Computed values

[hybrid DFT (HSE06)] MgZn3STe3 (Pm): E_f = -0.76 eV atom⁻¹
[DFT (r2SCAN)] CoAu5 (Cmmm) (remark: not the ground state; without LO-TO splitting): maximum zone-center phonon frequency (no LO-TO splitting) = 157 cm⁻¹
[DFT (r2SCAN)] EuLaPd2Sb2 (P-3m1): C13 = 38.40 GPa, C33 = 81.31 GPa, C44 = 31.82 GPa, largest local magnetic moment (spin contribution) = 6.821 μ_B, Hill-averaged Poisson ratio = 0.327, longitudinal acoustic velocity (polycrystalline average) = 3.713 km s⁻¹
[DFT (PBEsol)] TaWMo4 (Cmmm), -3% biaxial strain in the (010) plane, other dimensions held: electronic density of states near the Fermi level (within about 0.2 eV) = 0.475 states/eV per atom, energy difference ΔE with respect to the unstrained lattice = 63.47 meV atom⁻¹, average in-plane stress (σ_xx + σ_yy)/2 (tensile > 0) = -23.01 GPa
[LDA (VWN)] LaSc2InN4 (P4/mmm), cell parameters taken from YSc2InN4: electronic density of states near the Fermi level (within about 0.2 eV) = 0.234 states/eV per atom
[r²SCAN+D3(BJ)] AsOF (P-1), under an applied pressure of 8 GPa (remark: doubtful; without LO-TO splitting): maximum zone-center phonon frequency (no LO-TO splitting) = 707 cm⁻¹
[AM05+U] Zn2SiO4 (I-42m): Debye temperature from elastic constants = 451.3 K [measured: Zn2SiO4 (willemite, R-3): Debye temperature 815 K (298 K, calorimetric, effective value from heat capacity at room temperature)]
[HSE06+D3] Au2SiTe3 (Cmc2_1): lowest zone-center optical phonon frequency (negative if imaginary) = 25.26 cm⁻¹
[hybrid DFT (HSE06)] PbSr3S4 (P4/mmm), cell parameters taken from BaSr3S4 (remark: without LO-TO splitting): maximum zone-center phonon frequency (no LO-TO splitting) = 233 cm⁻¹
[r²SCAN-L] Ba2LuFeO6 (Fm-3m) (remark: not the ground state): electron band mass = 0.85 m_e
[DFT (LDA)] Zr3GeO8 (I-42m), (110) in-plane biaxial strain of +2%: calculated band-gap energy = 3.82 eV
[N12] Eu2FeH6 (Fm-3m) (remark: without LO-TO splitting): maximum zone-center phonon frequency (no LO-TO splitting) = 1570 cm⁻¹
[hybrid DFT (HSE06)] In2AlP2As (P3m1), under biaxial strain of -4.5% in the (0001) plane, other dimensions fixed: calculated band-gap energy = 1.85 eV
[rMS-RPBEl] Li2CuRh3S6 (R-3): V/N = 15.6 Å^3/atom
[DFT (LDA)] Sn3SSe3Te2 (P3m1): E_f = -0.26 eV atom⁻¹
[DFT (r2SCAN)] Ni2CuGa (P4/mmm), [110]–[001] shear strain: +6.75%: ⟨d_NN⟩ = 2.429 Å, shortest bond length from Ga to its first coordination sphere = 2.429 Å, d_max from Ga to its first coordination shell = 2.595 Å